{"formula": "molecular O2 at an interstitial site in a-InGaZnO4 with a reduced density of 5.24 g/cm³", "case": "void-adjacent site where it sits as triplet O2 in charge state 0, neither O bonded to a metal, EF at the CBM, relative to O2 gas", "xc": "HSE06 (relaxed in HSE06)", "remark": "a learned potential made the glass; not checked against measurements, and a related check on crystals missed; without dispersion; one site in one model; includes a lasting rearrangement of the glass", "formation energy in charge state -2 [eV]": -0.44}
{"formula": "Ru(CO)3/Ru(10-15)", "xc": "rev-vdW-DF2", "remark": "this method missed its lab check", "formation energy (reference phases: Ru(s), CH4(g), H2O(g), H2(g)) [eV]": 2.78}
{"formula": "Al(CH3)F/Mo(111)", "xc": "RPBE//rev-vdW-DF2", "remark": "the same calculation in rev-vdW-DF2 missed its lab check; some starts fell apart, so it may be short-lived", "formation energy (reference phases: Al(s), CH4(g), HF(g), H2(g)) [eV]": -2.25}
{"formula": "SiCH3/Ir(111)", "xc": "RPBE//rev-vdW-DF2", "remark": "the same calculation in rev-vdW-DF2 missed its lab check", "reaction energy to form it from the gases CH4, SiH4 and H2 [eV]": -1.53}
{"formula": "cyclo[CCCH2CHCHCHCH2CH] adsorbed on Rh(211)", "xc": "optB88-vdW//rev-vdW-DF2", "remark": "the same calculation in rev-vdW-DF2 missed its lab check", "formation energy referenced to gas-phase CH4 and H2 [eV]": 6.87}